Simulation summary

When a 2D sheet of ordered GaSe0.5S0.5 is calculated with RPBE (remark: doubtful), the ionization potential is 5.8 eV.
We ran DFT-LDA on a 2D sheet of NbScP2Br2 (Pm) (3-layer slab) (remark: doubtful) and found that its ionization potential is 5.8 eV.
When a 2D sheet of AlB3P4 (C2/m) (thickness 1 layer) is calculated with r2SCAN meta-GGA, the ionization potential is 5.5 eV.
We ran GGA-PBEsol on a (100)-oriented ordered Ga0.2Al0.8As surface (Imm2) (6.1 Å thick film) and found that its ionization potential is 5.3 eV.
When a (10-10)-oriented wurtzite copper(I) chloride surface (6.6 Å thick film) is calculated with GGA-PBEsol, the ionization potential is 5.2 eV.
When a (010)-oriented SnGeSi4 surface (Imm2) (8.0 Å film with H-terminated surfaces) is calculated with GGA-PBE, the ionization potential is 4.5 eV.
We ran SCAN on a (010)-oriented ordered Sc0.75In0.25N surface (P2_1/m) (6.5 Å thick film) and found that its ionization potential is 4.3 eV.
We ran PBEsol+D3(BJ) on a sheet of CuInTe2 (P-4m2) (2 layers) and found that its ionization potential is 4.3 eV.